| Compound | Symmetry | Case | experimental value | Method | Remark | Result |
|---|---|---|---|---|---|---|
| hexagonal SrCuSb | P63/mmc | germanium-for-antimony substitution, 1 out of 8 | - | MACE-MPA-0 (machine-learned potential) | - | ΔE_sub 0.87 eV |
| zinc-blende AlP | F-43m | neutral phosphorus-on-aluminum antisite, 54 atoms/cell | - | PBE+D3(BJ) | - | computed energy separation between the highest filled and lowest empty states 0.107 eV |
| monoclinic In2Al2AsPSb2 | Pm | - | - | PET-MAD-S 1.6 (machine-learned potential) | - | mean atomic volume 28.0 Å³ per atom |
| NiSi2 | Fm-3m | (110) surface, 3.8 Å film | - | PBE | doubtful: it includes the strain energy of another functional's geometry | surface energy per unit area 1.26 J m-2 |
| orthorhombic Cs2Te(110) surface | Pnma | 9.7 Å thick film | Cs2Te (Pnma): ionisation energy = 3.5 eV (photoemission threshold) | PBEsol | - | ionisation energy 3.09 eV |
| orthorhombic Cd2Zn2PbGeO8 | Pmm2 | - | - | r2SCAN | - | E_form -1.39 eV/atom |
| Ca3BN3 | P4/mmm | (110) surface, 7.5 Å film | - | PBE | doubtful: it includes the strain energy of another functional's geometry | surface energy per unit area 0.66 J m-2 |
| hexagonal NaBeAs(11-20) surface | P63/mmc | 5.7 Å thick film | - | BLYP | - | ionisation energy 4.26 eV |